Calculated properties

Compound & Space group & System & Method & Remark & Result \\
\hline
Pb$_3$Sn & Fm$\bar{3}$m, No. 225 & - & LAK & - & DOS within ~0.2 eV of E$_F$ 0.544 states/eV per atom \\
SnIn$_3$Au$_4$ & Pmm2, No. 25 & -2.4% uniaxial strain along [001] & r²SCAN+rVV10 & - & DOS within ~0.2 eV of E$_F$ 0.300 states/eV per atom; tension-positive uniaxial stress -1.275 GPa \\
AuPd2Ge & Fm-3m & - & PBEsol & - & DOS within ~0.2 eV of E$_F$ 0.575 states/eV per atom; Fermi-surface average of v$_F$ 6.360 10⁵ m/s \\
AlBP$_2$ & P$\bar{3}$m1, No. 164 & - & TPSS & - & DOS within ~0.2 eV of E$_F$ 0.281 states/eV per atom \\
Sn$_3$Pt$_2$ & P6$_3$/mmc, No. 194 & - & WC & - & DOS within ~0.2 eV of E$_F$ 0.328 states/eV per atom \\
In$_2$NTe & R$\bar{3}$m, No. 166 & - & PBE+rVV10L & - & DOS within ~0.2 eV of E$_F$ 0.389 states/eV per atom; Fermi-surface average of v$_F$ 6.993 10⁵ m/s \\
VHfO$_4$ & P4/mmm, No. 123 & at 12 GPa & r2SCAN & - & DOS within ~0.2 eV of E$_F$ 0.123 states/eV per atom; spin polarization around the Fermi energy 99.99 %; maximum site-projected spin moment 1.084 μB \\
NbRe & Pm$\bar{3}$m, No. 221 & at 4 GPa & WC & - & DOS within ~0.2 eV of E$_F$ 0.291 states/eV per atom; Fermi-surface average of v$_F$ 7.993 10⁵ m/s \\
A15 Nb3Ge & Pm-3n & +2% biaxial strain in the (110) plane, other dimensions held & RPBE & - & DOS within ~0.2 eV of E$_F$ 1.329 states/eV per atom \\
Ta$_3$Hf & Cmmm, No. 65 & +3% uniaxial strain along [001] & WC & - & DOS within ~0.2 eV of E$_F$ 1.498 states/eV per atom \\
W$_3$Ti$_2$ & Fmmm, No. 69 & - & PBEsol & - & DOS within ~0.2 eV of E$_F$ 1.134 states/eV per atom \\
NbO$_2$ & I4$_1$/amd, No. 141 & -0.5% biaxial strain in the (110) plane & LDA & - & DOS within ~0.2 eV of E$_F$ 0.233 states/eV per atom; E$_{strain}$ 0.481 meV per atom; average of the two in-plane principal stresses (tension taken as positive) -1.400 GPa \\
Pd2PtNi5 & P4/mmm & - & PBEsol & - & DOS within ~0.2 eV of E$_F$ 1.589 states/eV per atom; spin polarization around the Fermi energy -71.75 %; maximum site-projected spin moment 0.781 μB \\
Ir$_2$Co & P$\bar{3}$m1, No. 164 & +3% biaxial strain in the (0001) plane, other dimensions held & LDA & - & DOS within ~0.2 eV of E$_F$ 1.208 states/eV per atom; Fermi-surface average of v$_F$ 4.257 10⁵ m/s; spin polarization around the Fermi energy -17.47 %; maximum site-projected spin moment 1.427 μB \\
IrPd$_3$La$_2$Ge$_4$ & P4mm, No. 99 & - & r2SCAN & - & DOS within ~0.2 eV of E$_F$ 0.532 states/eV per atom \\
α-NiS & P6$_3$/mmc, No. 194 & started as P-3m1 & RPBE & - & DOS within ~0.2 eV of E$_F$ 0.685 states/eV per atom; Fermi-surface average of v$_F$ 3.238 10⁵ m/s \\
WTiCN & P3m1, No. 156 & -3% uniaxial strain along [0001], other dimensions held & LDA & - & DOS within ~0.2 eV of E$_F$ 0.501 states/eV per atom; Fermi-surface average of v$_F$ 2.515 10⁵ m/s; maximum site-projected spin moment 0.000 μB; E$_{strain}$ 25.21 meV per atom; tension-positive uniaxial stress -28.71 GPa \\
CoKNaF$_4$ & I4mm, No. 107 & on the lattice of NaKMnF4 & vdW-DF & - & DOS within ~0.2 eV of E$_F$ 0.804 states/eV per atom; spin polarization around the Fermi energy -100 %; maximum site-projected spin moment 2.680 μB \\
VSiC$_2$ & P3m1, No. 156 & - & PBE & - & DOS within ~0.2 eV of E$_F$ 0.436 states/eV per atom; VRH shear modulus G 94.44 GPa; E$_{VRH}$ 245.7 GPa; c$_{11}$ 370.4 GPa; c$_{12}$ 118.7 GPa; c$_{13}$ 126.5 GPa \\
MoNI & P$\bar{6}$m2, No. 187 & at 1.5 GPa & LDA & - & DOS within ~0.2 eV of E$_F$ 0.414 states/eV per atom \\
Sn$_8$AuPd & C222, No. 21 & +3% biaxial strain in the (100) plane, other dimensions held & PBE & doubtful & DOS within ~0.2 eV of E$_F$ 0.476 states/eV per atom; E$_{strain}$ 15.20 meV per atom \\
SnCoCuAg & F$\bar{4}$3m, No. 216 & - & LDA & - & DOS within ~0.2 eV of E$_F$ 0.708 states/eV per atom; Fermi-surface average of v$_F$ 4.723 10⁵ m/s; maximum site-projected spin moment 0.000 μB \\
In$_2$W$_2$PGe & Amm2, No. 38 & - & PBE+D3(BJ) & - & DOS within ~0.2 eV of E$_F$ 0.485 states/eV per atom \\
Pd$_2$CaP$_2$ & I4/mmm, No. 139 & +3% biaxial strain in the (001) plane & PBEsol & - & DOS within ~0.2 eV of E$_F$ 0.347 states/eV per atom; E$_{strain}$ 13.93 meV per atom; average of the two in-plane principal stresses (tension taken as positive) 4.412 GPa \\